Al₆NiCo₂Ru₃ (space group #164) / GGA-PBEsol / formation energy from the elements: -0.65 eV per atom
Sn₂TiS₆ (space group #12), two-dimensional crystal, 1-layer slab / r²SCAN (remark: doubtful: it includes the strain energy of another functional's geometry) / formation energy from the elements: -0.78 eV per atom